crystal; space group; case; functional; result; lab value
Rb3PS4; Pnma; -; r2SCAN+rVV10; "hole polaron level above the VBM 1.40 eV; self-trapping energy of the hole polaron 0.435 eV"; -
tetragonal AgCd2AlTe4; No. 121; iron substitutional on aluminum (Fe_Al); r2SCAN+rVV10, against HSE06's band edges; "acceptor ionization energy 0.97 eV; distance of the deepest charge transition level from the closer band edge 0.85 eV"; -
GdBi3; P63/mmc; -; r2SCAN+rVV10; bulk modulus K 57 GPa; -
L21 Fe2CrAl; -; -; r2SCAN meta-GGA; "current spin polarization (I_maj − I_min)/(I_maj + I_min) 0.00 %; smallest principal plasma frequency 3.45 eV; maximum directional plasma frequency ω_p,max 3.45 eV; ρλ figure of merit 14.4 10⁻¹⁶ Ω m²; resistivity × electron MFP, best axis 14.4 10⁻¹⁶ Ω m²; worst-axis ρλ product 14.4 10⁻¹⁶ Ω m²"; -
rhombohedral ZnAlAsSe; No. 160; -; r2SCAN+rVV10; ΔH_f -0.72 eV atom⁻¹; -
monoclinic Tb2C2Te; No. 15; -; r2SCAN meta-GGA; "volumetric mass density 7.67 g/cm³; decomposition energy ΔE_d (compound minus competing phases) -41 meV atom⁻¹; electronic DOS g(E_F) 0.20 per eV per atom"; -
AgGe2SbTe4; Pm; -; r2SCAN meta-GGA; "volumetric mass density 6.48 g/cm³; decomposition energy ΔE_d (compound minus competing phases) 42 meV atom⁻¹; cohesive energy E_c 2.84 eV atom⁻¹; electronic DOS g(E_F) 0.04 per eV per atom"; -
Zn2Ti3O8; P4332; Li on Zn's site; the study of a defect (r2SCAN, along one configuration coordinate); "full width at half height of the defect luminescence band at 300 K 0.72 eV; Huang-Rhys factor of the defect 19.7"; -
orthorhombic Cs5GeAs3; No. 62; -; r2SCAN meta-GGA; bulk modulus K 15 GPa; -
tetragonal PrPtSi; No. 109; -; r2SCAN meta-GGA; bulk modulus K 121 GPa; -
orthorhombic thorium digermanide (111); No. 63; -; r2SCAN meta-GGA; electron work function 3.48 eV; -
rhombohedral CeMgN2; No. 166; -; r2SCAN meta-GGA; magnetic moment 0.00 μB per atom; -
hexagonal Hf2Al3C4; No. 194; -; r2SCAN meta-GGA; "volumetric mass density 7.66 g/cm³; decomposition energy ΔE_d (compound minus competing phases) -1 meV atom⁻¹; cohesive energy E_c 6.64 eV atom⁻¹; electronic DOS g(E_F) 0.09 per eV per atom"; -
rhombohedral Gd2LuNi9; No. 166; -; r2SCAN meta-GGA; ΔE for the lowest-energy site swap of two unlike atoms -0.18 eV; -
monoclinic BaPd3Bi2 (11-3); No. 12; -; r2SCAN meta-GGA; surface energy γ 0.71 J/m^2; -
příbramite (CuSbSe2); Pnma; -; r2SCAN+D4; ΔH_f -0.24 eV atom⁻¹; formation enthalpy = -98.5 kJ/mol (298 K, EMF)